DFT results

Crystal; Space group; Case; Method; Result
orthorhombic GeI2; Pnma; window: 150 450; r2SCAN+D4; "position of the strongest Raman peak between 150 and 450 cm⁻¹ 172 cm-1; dS/dΩ of the strongest Raman line within 150–450 cm⁻¹ 1440.6 10⁻⁹ per cm and steradian; total Raman efficiency S_tot in the 150–450 cm⁻¹ window without LO lines 1828.2 10⁻⁹ per cm and steradian; integrated intensity of the strongest Raman peak between 150 and 450 cm⁻¹ relative to the total above 50 cm⁻¹ (LO modes excluded) 14 %; highest Γ-point phonon frequency without LO–TO splitting 193 cm-1"
rhombohedral SbPI6; R3; window: 150 450; r2SCAN+rVV10; "position of the strongest Raman peak between 150 and 450 cm⁻¹ 156 cm-1; dS/dΩ of the strongest Raman line within 150–450 cm⁻¹ 9430.0 10⁻⁹ per cm and steradian; total Raman efficiency S_tot in the 150–450 cm⁻¹ window without LO lines 17929.4 10⁻⁹ per cm and steradian; integrated intensity of the strongest Raman peak between 150 and 450 cm⁻¹ relative to the whole spectrum 30 %; highest Γ-point phonon frequency without LO–TO splitting 255 cm-1"